Calculated properties

formula & system & method & remark & ΔV$_{rel}$ (q = +1, E$_{F}$ = E$_{V}$) [Å³] & relaxation volume for q = +1, E$_{F}$ at the CBM [Å³] & dΔE_f/dε for (001) in-plane biaxial strain (positive in tension), q = +1, ε$_{F}$ = 0 at the VBM [meV/%] & ∂E$_{form}$/∂ε for [100] uniaxial loading with free lateral relaxation, tensile strain positive, charge +1, Fermi energy at the VBM [meV/%] \\
\hline
monoclinic hafnium oxide & complex of a fluorine atom occupying an oxygen lattice site and a zirconium atom occupying a hafnium lattice site, ground-state configuration in each charge state & DFT-r2SCAN & not checked against measurements & 0.5 & 1.4 & -3 & 26 \\